{"compound": "Ni2CuAl2", "space_group": "R3m", "method": "PET-OMat-S (machine-learned potential)", "enthalpy of formation [eV per atom]": -0.25}
{"compound": "Pt2AuSn4", "space_group": "R-3m", "system": "(0001) surface, 9.2 Å film", "method": "PBEsol", "specific surface energy [J/m^2]": 0.91}
{"compound": "inverse trirutile Cr2WO6", "system": "W_Cr×, calculated in a cell of 36 atoms", "method": "PBEsol", "remark": "not the ground state; doubtful: the moment doesn't fit the electron count, so bands are partly filled on this k-mesh", "average DOS within approximately ±0.4 eV of the Fermi level [states/eV per atom]": 0.249, "spin polarization around the Fermi energy [%]": -3.21, "net spin magnetic moment per cell [μB]": 20.42, "maximum site-projected spin moment [μB]": 2.460}
{"compound": "orthorhombic Ir2NiCu2Al3", "space_group": "Cmm2", "system": "Ir_Cu×, 32-atom cell, μ_i = μ_i(pure element)", "method": "PBEsol", "E_form [eV]": 0.00}
{"compound": "monoclinic FePd2Ni6", "space_group": "C2/m", "system": "(100) surface plane, film thickness 10.2 Å", "method": "HSE06", "theoretical E_g [eV]": 0.00}
{"compound": "cubic MnRu2As", "space_group": "Fm-3m", "method": "PBEsol", "average DOS within approximately ±0.4 eV of the Fermi level [states/eV per atom]": 0.594, "spin polarization around the Fermi energy [%]": 75.80, "maximum site-projected spin moment [μB]": 3.275, "MAE per atom (> 0 for easy axis) [meV per atom]": 0.000, "MAE per unit volume (positive for easy-axis anisotropy) [MJ/m³]": 0.000, "orbital moment m_orb of the most strongly magnetic element [μB]": 0.035}
{"compound": "tetragonal CaTaGe", "space_group": "P4/nmm", "method": "PBEsol", "enthalpy of formation [eV per atom]": -0.45}
{"compound": "tetragonal Mn2CrCGe", "space_group": "I4/mcm", "system": "(100) surface plane, film thickness 10.4 Å", "method": "HSE03", "magnetization M [μB/atom]": 1.72}
{"compound": "monoclinic LiCrGe2O6", "space_group": "C2/c", "system": "(010) surface plane, film thickness 8.5 Å", "method": "r2SCAN", "specific surface energy [J/m^2]": 1.90}
{"compound": "Na2AgAsS4", "space_group": "I-4", "system": "(100) surface, 3.5 Å film", "method": "LDA", "VBM depth below vacuum [eV]": 6.07}
{"compound": "tetragonal Ba3SrCa2", "space_group": "P4/mmm", "system": "(110) surface plane, film thickness 9.9 Å", "method": "PBEsol", "average DOS within approximately ±0.2 eV of the Fermi level [states/eV per atom]": 1.581}
{"compound": "ordered Hf0.75Ti0.25P", "system": "slab model of the (11-20) surface, approximately 7 Å thick, with Sb on the outermost P sites", "method": "HSEsol", "E_vac − E_F [eV]": 4.30}
{"compound": "Ag4Al7", "space_group": "C2/m", "method": "PET-OMAD-S (machine-learned potential)", "enthalpy of formation [eV per atom]": -0.05}
{"compound": "La3Ta2N6", "system": "slab model of the (101) surface, approximately 12 Å thick, with Sb on the outermost Ta sites", "method": "HSE06", "theoretical E_g [eV]": 0.00}
{"compound": "tetragonal YScAgCu", "space_group": "P4mm", "system": "Cd_Cu, 1 out of 8", "method": "rVV10", "average DOS within approximately ±0.4 eV of the Fermi level [states/eV per atom]": 0.923}
{"compound": "Sc2Zr3C4", "space_group": "C2/m", "method": "AM05", "average DOS within approximately ±0.4 eV of the Fermi level [states/eV per atom]": 0.401}